Simulation summary

HSE06@PBE predicts that AlB<sub>7</sub>N<sub>8</sub> (Cmm2) has a calculated lowest direct bandgap of 5.439 eV. PBE0@PBE predicts that In2GaAl3As6 (Cm) has a calculated band-gap energy of 1.78 eV. PBE gives Al<sub>3</sub>As<sub>2</sub>Sb (I-4m2) a harmonic mean of the directional hole effective masses of 0.211 m₀. r2SCAN gives La2LuAl3O9 (P-3m1) a calculated band-gap energy of 3.87 eV.